compound  symmetry  system  method  remark  surface energy [J/m²]
FeCo3  Pm-3m  (111) surface  DFT (r2SCAN)  -  2.53
orthorhombic PbGa2O4  Ama2  (010)-oriented surface  DFT (r2SCAN)  -  0.92
tetragonal MgHgZn2Te4  I-42m  (101)-oriented surface  r2SCAN+rVV10  -  0.53
Mg3SbN  Pm-3m  (100) surface  DFT (r2SCAN)  may be polar  1.17
tetragonal ordered Cd0.8Zn0.2Te  I-4  (132)-oriented surface  r2SCAN+rVV10  -  0.39
rhombohedral Nd2Fe15Al2  R-3m  (10-11)-oriented surface  DFT (r2SCAN)  -  1.74
Ba4S3Cl  Cmmm  (010) surface  DFT (r2SCAN)  -  0.38
Sc3TaN4  Cmmm  (201) surface  DFT (r2SCAN)  -  1.48
pyrochlore Lu2Sn2O7  -  (111)-oriented surface  DFT (r2SCAN)  -  1.30
pyrophanite (MnTiO3)  R-3  (10-14) surface  r2SCAN+U  -  0.98
tetragonal SrAg9Al2  I4_1/amd  (211)-oriented surface  DFT (r2SCAN)  -  0.95
low-temperature V3O5  -  (010)-oriented surface  DFT (r2SCAN)  -  1.38